According to HSE06 with spin-orbit coupling where it matters, over all directions, CdZn3O4 (P3m1) has a conduction-band effective mass of 0.24 mₑ. According to r2SCANh, Ca$_{2}$MgMn$_{2}$C$_{5}$N$_{10}$ (C2/m, #12) has a calculated energy band gap of 3.84 eV. At the r2SCAN+rVV10 level, PtSrBa (R3m, #160) shows an interlayer sliding barrier of 1.54 meV/Å^2 and an interlayer slip barrier (harder-to-shear interface if there are two) of 1.54 meV/Å^2. At the DFT-r2SCAN level, GdY16ScGa6O36 (Cm) shows an atomic volume of 13.2 Å³ per atom.